DFT results

crystal, space group, theory, result
Ti-Au-Zn compound TiAu2Zn, Fm-3m, DFT-r2SCAN, magnetic moment 0.00 μB/atom
Li-Lu-Au compound LiLuAu2, Fm-3m, DFT-r2SCAN, density 12.65 g/cm³; energy above competing phases 24 meV/atom; cohesive energy 3.92 eV/atom; states at Fermi level 0.61 per eV per atom